Computed values

compound  symmetry  method  remark  energy of mixing from BaB2TiO6 and BaAl2TiO6 in the R-3 structure [meV/atom]
BaAlBTiO6  R3  PBE  doubtful: the cell and its end members may not have kept one structure  62.61